Simulation summary

formula	symmetry	system	functional	remark	surface energy [J/m2]
Mn	Fm-3m	(001) surface, 3.5 Å film	LDA	doubtful: it includes the strain energy of another functional's geometry	3.59